DFT results

| Formula | System | Method | Remark | Result |
|---|---|---|---|---|
| bare Si0.5Ge0.5(100), with buckled dimers (p(2×2)) | B atom (in BCl2; bonded to 2 Cl, and to Ge of the surface) of reacted BCl3 (split into BCl2 (on Ge) and Cl (on Si)), coverage 0.82 per nm² | HSE06 ΔSCF on r²SCAN+rVV10 geometries | its lab check passed, but had no case like this; one random arrangement of the alloy; other products may be lower; less sure, as electrons probably drifted into a level that the hole pulls down | core-level B 1s binding energy (from the vacuum level of the adsorbate-free surface, calibrated to one measured line) 196.26 eV |
| bare α-Al2O3(0001) | B atom (bonded to 3 C, and to O of the surface) of intact adsorbed BMe3, coverage 0.73 per nm² | PBEsol ΔSCF on r²SCAN+rVV10 geometries | its lab check passed, but had no case like this | core-level B 1s binding energy (from the vacuum level of the adsorbate-free surface, calibrated to one measured line) 195.32 eV |
| pristine (-111) facet of m-ZrO₂ | B atom (bonded to 3 Cl, and to O of the surface) of intact adsorbed BCl3, 0.75 nm⁻² coverage | PBEsol ΔSCF on r²SCAN+rVV10 geometries | its lab check passed, but had no case like this | core-level B 1s binding energy (from the vacuum level of the adsorbate-free surface, calibrated to one measured line) 197.66 eV |
| clean Cu(100) | B atom (bonded to 3 Cl, and to 2 Cu of the surface) of intact adsorbed BCl3, 0.99 nm⁻² coverage | PBEsol ΔSCF on r²SCAN+rVV10 geometries | its lab check passed, but had no case like this | core-level B 1s binding energy (from the Fermi level, calibrated to one measured line) 191.53 eV |
| SiO₂ on the {0001} faces of 4H-SiC | added B atom (bonded to 3 C at 1.64 to 1.66 Å; 1.2 Å into the 4H-SiC from the interface at the Si face (0001) of 4H-SiC) at a Si dangling bond (backed by three C) with B in place of the Si (charge 0; 1.2 Å into the 4H-SiC from the interface at the Si face (0001) of 4H-SiC) in a stack | HSE06 ΔSCF | atoms' shifts narrowly missed their lab check; one small model of the interface | core-level B 1s binding energy (from the valence band maximum of 4H-SiC, calibrated to one measured line) 188.84 eV |